Computed values

- Al2ZnS4 in No. 160, atomically thin sheet, 1 layer thick: PBE+D3(BJ) (remark: doubtful) work function 3.21 eV
- GeTe, (100) film, about 12 Å thick: DFT-PBEsol theoretical band gap 0.45 eV